With PBEsol, we obtain for Ba3CuIn in C2/m, No. 12 (remark: without LO-TO splitting) a highest zone-center phonon frequency of 193 cm-1.
With PET-MAD-S 1.6+D3(BJ) (machine-learned potential), we obtain for FrRb2TaTe4 in I-42m, No. 121 (remark: without LO-TO splitting) a highest zone-center phonon frequency of 213 cm-1.
With EAM (force field), we obtain for Fe3Pt2Pd in P4/mmm, No. 123 (remark: without LO-TO splitting) a highest zone-center phonon frequency of 238 cm-1.
With PET-MAD-S 1.6 (machine-learned potential), we obtain for Y3PdAg2 in P4/mmm, No. 123 (remark: without LO-TO splitting) a highest zone-center phonon frequency of 158 cm-1.
With r2SCAN, we obtain for GdNiAl in P-62m (remark: without LO-TO splitting) a highest zone-center phonon frequency of 308 cm-1.
With PET-MAD-S 1.6 (machine-learned potential), we obtain for Fr2TeS2 in Cmc2_1, No. 36 (remark: without LO-TO splitting) a highest zone-center phonon frequency of 336 cm-1.
Calculations on CoCu5Sn6 in R-3, No. 148 with PBEsol (remark: without LO-TO splitting) yield a highest zone-center phonon frequency of 245 cm-1.
With PET-OMat-S (machine-learned potential), we obtain for La2PdNiSb2 in P-6m2, No. 187 (remark: without LO-TO splitting) a highest zone-center phonon frequency of 199 cm-1.
With PBEsol, we obtain for Sc2TeSe in P-6m2 (remark: without LO-TO splitting) a highest zone-center phonon frequency of 253 cm-1.
Calculations on W4Pt5Cu in P4/mmm, No. 123 with EAM (force field) (remark: without LO-TO splitting) yield a highest zone-center phonon frequency of 194 cm-1.
Calculations on ZnHfN2 in R-3m, No. 166 with PBEsol (remark: without LO-TO splitting) yield a highest zone-center phonon frequency of 812 cm-1.
With SevenNet-l3i5 (machine-learned potential), we obtain for RuCuGa2 in P4/mmm, No. 123 (remark: doubtful: it relaxed to a cell whose proportions differ from the given one's by over 8%; without LO-TO splitting) a highest zone-center phonon frequency of 183 cm-1.
Calculations on LaPt3Sb in I4mm, No. 107 with PET-OMat-S (machine-learned potential) (remark: without LO-TO splitting) yield a highest zone-center phonon frequency of 219 cm-1.
Calculations on CoNi5 in P-6m2, No. 187 with PET-OMat-S (machine-learned potential) (remark: without LO-TO splitting) yield a highest zone-center phonon frequency of 294 cm-1.
With PBEsol, we obtain for InAl5As6 in C2 (remark: without LO-TO splitting) a highest zone-center phonon frequency of 369 cm-1.
Calculations on Ba6Pd2Zn in P-31m with MACE-MPA-0 (machine-learned potential) (remark: without LO-TO splitting) yield a highest zone-center phonon frequency of 95 cm-1.